formula, case, theory, remark, result
bare Al(111) slab, "Cl atom (in Cl4Mo; bonded to Mo, and to Al of the surface; one of 2 alike) of the adsorbed product of the step MoCl5 → MoCl4* + Cl*, at a coverage of 0.91/nm²", PBEsol ΔSCF on r²SCAN+rVV10 geometries, not checked against measurements; the product may have lower forms, "chemical shift of the chlorine 2p3/2 binding energy relative to chlorine bonded to hydrogen in HCl vapour, corrected by adding the work function of the adsorbate-free surface -4.29 eV"
V_O with added H near the a-Al2O3/a-In3GaZn2O8 interface, at a depth of 6.7 Å in amorphous In3GaZn2O8 from interface 2, r2SCAN meta-GGA, one site in one model; shallow levels aren't counted; the passivant doesn't stay bonded at the defect; includes a wider rearrangement of the stack, most stable charge state over the full EF range of the a-In3GaZn2O8 bandgap 3 e
the gas-phase dissociative ionization e⁻ + PH2(NHtBu) → PH2 + NHtBu⁺ (rearranged) + 2 e⁻, -, CCSD(T)//ωB97X-D3(BJ), not checked against measurements, thermochemical threshold at 0 K 8.08 eV
Cr3Si-type Mo3Sn, -, LAK, not checked against measurements, combined area of the spin-up and spin-down Fermi surfaces 31.1 Å⁻²; Fermi velocity averaged over the Fermi surface 6.01 ×10⁵ m/s; density of states at the Fermi level 0.542 states/(eV atom)
amorphous InGaZnO_x (In/Ga/Zn molar ratio 5/1/6), "Zn atom (bonded to 4 O; 4.00 Å from the defect) at an O vacancy holding two H (charge 0; as two H on metals; the missing O was bonded to 2 In and 1 Ga; nearest metals Ga at 1.8 Å, In at 2.1 Å, Zn at 3.0 Å, In at 3.2 Å and Zn at 3.4 Å)", r2SCAN meta-GGA, such values missed their lab check; a learned potential made the glass; includes a lasting rearrangement of the glass, C_Q(⁶⁷Zn) 21.1 MHz; quadrupolar asymmetry 0.84
Pca21-phase HfO2 doped with 6.25% La and 6.25% Gd (cation-site basis) and containing 3.12% compensating O vacancies (O-site basis), "at zero stress, single quasirandom Hf28La2Gd2O62 supercell without domain walls, tensor axes: 1 long axis, 3 along P (P = 0 in fluorite)", HSE06 hybrid DFT, not checked against measurements; the polar phase is strongly distorted, elastic stiffness constant C44 69 GPa; elastic stiffness constant C55 63 GPa; elastic stiffness constant C66 88 GPa
bare Ru(0001) slab, "Cl atom (bonded to Si; one of 4 alike) of intact adsorbed Si2Cl6, at a coverage of 0.99/nm²", r²SCAN ΔSCF on r²SCAN+rVV10 geometries, "not checked against measurements; at best metastable, as a reacted form is lower", "Cl 2p3/2 binding-energy shift excluding final-state relaxation, relative to Cl bound to Si in gaseous Si2Cl6 and aligned to the vacuum level by adding the adsorbate-free work function 0.97 eV"
gas-phase dissociative electron attachment e⁻ + GeMe2(NH2) → GeMe2⁻ + NH2, -, CCSD(T)//ωB97X-D3(BJ), not checked against measurements, thermochemical threshold at 0 K 1.99 eV